Calculated properties

With r2SCAN, we obtain for Ca2PdSi3 (space group Fmmm) an Im ε_inter at ħω = 3 eV of 10 and an Im ε_inter at ħω = 5 eV of 5.9.
Calculations on C₄H₁₀N₄O₂ (space group P2₁/c) with r²SCAN+rVV10 yield an n-type DOS effective mass of 5.5 m_e, an effective density of states at the conduction band edge at 300 K of 3.3e+20 cm^-3, an energy separation to the next conduction band of 0.00 eV, an effective mass of holes of 6.7 m_e, a hole DOS effective mass of 9.0 m_e and a Nv at 300 K of 6.8e+20 cm^-3.